Calculated properties

Formula & Space group & Functional & Calculated optimally tuned hybrid-functional separation between the lowest direct gap and the fundamental gap [eV] \\
\hline
tetragonal Cu$_{3}$PS$_{4}$ & I$\bar{4}$2m & an optimally tuned hybrid (PBE-based, with a spin-orbit correction) & 0.00 \\
Ba2GaSbO6 & Fm-3m & an optimally tuned hybrid (PBE-based, with a spin-orbit correction) & 0.00 \\
orthorhombic Cl$_{2}$Li$_{4}$Te & Fddd & an optimally tuned hybrid (PBE-based, with a spin-orbit correction) & 0.00 \\
Ac3SbSe3 & C2 & an optimally tuned hybrid (PBE-based, with a spin-orbit correction) & 0.04 \\